compound, symmetry, case, theory, remark, result
monoclinic HfO2, "P2_1/c, #14", "complex of an indium atom occupying a hafnium lattice site and an oxygen-site vacancy, energetically preferred configuration in each charge state", hybrid DFT (HSE06), not checked against measurements, trap level Et − Ev (+2/+1) 0.24 eV; linear pressure coefficient of ε(+2/+1) − E_VBM -6 meV/GPa; pressure coefficient of EC − ε(+2/+1) 6 meV/GPa
CaF2, Fm-3m, interstitial Co, hybrid DFT (HSE06), a lower state may be missing; less sure for a partly filled d or f shell; the carriers may be the host's own; a charge may not be stable; the host's gap may be too narrow; this method missed its lab check, trap level Et − Ev (+3/+2) 0.54 eV; trap depth Ec − Et (+3/+2) 8.90 eV
α-Al2O3, -, "complex of a magnesium atom occupying an aluminum lattice site and an oxygen-site vacancy, spin-polarized, total moment 0 μB at charge state +1 and 1 μB at charge state 0", DFT (r2SCAN), this method missed its lab check, trap level Et − Ev (+1/0) 3.07 eV; trap depth Ec − Et (+1/0) 4.09 eV
ordered In0.25Al0.75P, "P-43m, #215", "hydrogen atom occupying a phosphorus lattice site, alloy with an ordered atomic arrangement", G0W0 from r2SCAN + r2SCAN relaxation energies, a charge may not be stable; the host's gap may be too narrow; not converged with the cell's size; not checked against measurements, trap level Et − Ev (-1/-2) 2.46 eV
4H-SiC, P63mc, "B on Si's site next to a vacancy of Si, in its lowest form at each charge", DFT (r2SCAN), the spin is unsure; the pair may not be bound; not checked against measurements, trap level Et − Ev (-1/-2) 1.38 eV; linear pressure coefficient of ε(-1/-2) − E_VBM -2 meV/GPa; pressure coefficient of EC − ε(-1/-2) 5 meV/GPa
HfO4Si, "I4_1/amd, #141", "complex of antisite silicon on the hafnium sublattice and a titanium atom occupying a hafnium lattice site, energetically preferred configuration in each charge state", DD-r2SCAN, not checked against measurements, trap level Et − Ev (+1/0) 1.53 eV; linear pressure coefficient of ε(+1/0) − E_VBM 11 meV/GPa; pressure coefficient of EC − ε(+1/0) 13 meV/GPa
rutile GeO2, P42/mnm, "Cd on Ge's site, net spin 1 μB at charge -1 and 0 μB at charge -2", DFT (r2SCAN), this method missed its lab check, trap level Et − Ev (-1/-2) 0.91 eV; trap depth Ec − Et (-1/-2) 1.59 eV